{"formula": "orthorhombic La₂Te₅", "sg": "Cmcm, orthorhombic", "xc": "r2SCAN+rVV10", "bulk modulus B0 [GPa]": 47}